DFT results

CaSmCoO4 (space group Cmc21) | PBE+U | formation energy: -2.78 eV/atom
beta-PbF₂, relaxed from Aea2 | DFT-PBEsol | mean high-frequency relative permittivity: 3.387 | mean long-wavelength refractive index: 1.840 | ne − no: 0.000; vs lab value: electronic permittivity 2.9 (fluorite, approximate value), refractive index 1.767 (CaF2 type, at 589 nm)
ZrPtS₂Se₂, two-dimensional structure, +1.5% in-plane biaxial strain | GFN1-xTB (tight binding) (remark: doubtful: this method may have relaxed the cell to another structure than the given one; without LO-TO splitting) | highest Γ-point phonon frequency: 304 cm^-1
VRuO₄ (space group No. 65) | DFT (LDA) | mean atomic volume: 9.6 Å^3/atom
B2Al3P2As3 (space group Imm2) | revTPSS | electron effective mass m*: 0.36 mₑ
NaCrWS₄ (space group No. 10) | DFT-PBEsol | DOS near EF (about ±0.2 eV): 0.264 states/eV per atom | spin polarization near the Fermi level: -42.57 % | largest single-site spin moment (m_max): 2.363 μB
GaBNP (space group P3m1) | DFT-PBEsol | calculated minimum direct band gap: 0.439 eV
VNbCN (space group No. 160) | DFT-PBEsol | DOS near EF (about ±0.2 eV): 0.433 states/eV per atom | mean Fermi velocity ⟨vF⟩: 4.571 10⁵ m/s
LuAgS₂ (space group No. 141), -0.8% equibiaxial strain in (100) | DFT-PBEsol | directionally averaged hole effective mass (harmonic mean): 0.435 mₑ | energy difference ΔE with respect to the unstrained lattice: 1.068 meV per atom | average of the two in-plane principal stresses (tension taken as positive): -1.085 GPa
ZrNbMn (space group Imma), -1.6% uniaxial strain along [001] | SevenNet-0 (machine-learned potential) (remark: doubtful: it relaxed to a cell whose proportions differ from the given one's by over 8%) | mean atomic volume: 17.2 Å^3/atom
ordered CuS₀.₅Se₀.₅ (space group No. 156) | DFT-PBEsol | mean atomic volume: 17.9 Å^3/atom
Mg₂PBr (space group No. 156) | PET-MAD-S 1.6 (machine-learned potential) | formation energy: -1.16 eV/atom